DFT results

1. single boron atom on the (111) face of aluminum: r²SCAN+rVV10 (remark: not checked against measurements; the adatom is metastable, as it's lower once it enters or rearranges the surface) E_ads (vs. isolated atom, negative = bound) -4.610 eV
2. isolated Au_ad on H:Ge(100)-(2×1) (one Ge–H bond per dimer atom): DFT-PBEsol (remark: the same calculation in r2SCAN+rVV10 missed its lab check on metal adatoms; the adatom is metastable, as it's lower once it enters or rearranges the surface) E_ads (vs. isolated atom, negative = bound) -2.200 eV
3. single titanium atom on the (111) face of rhodium: RPBE (remark: the same calculation in r2SCAN+rVV10 missed its lab check on metal adatoms) E_ads (vs. isolated atom, negative = bound) -5.911 eV
4. single Co adatom on monolayer h-BN under 1.5% of biaxial tension: HSE06+D3(BJ)//r²SCAN+rVV10 (remark: the same calculation in r2SCAN+rVV10 missed its lab check on metal adatoms) E_ads (vs. isolated atom, negative = bound) -0.219 eV
5. Pd/Pd(1 ML)/Cu(100) with the overlayer pseudomorphic, single adatom: r²SCAN+rVV10 (remark: this method missed its lab check on metal adatoms; the adatom is partly embedded, or the surface buckles under it; the added element's arrangement is assumed) E_ads (vs. isolated atom, negative = bound) -3.694 eV
6. isolated Co atom adsorbed on Ru(0001) covered by two pseudomorphic Re overlayers: RPBE (remark: the same calculation in r2SCAN+rVV10 missed its lab check on metal adatoms; the added element's arrangement is assumed) E_ads (vs. isolated atom, negative = bound) -3.663 eV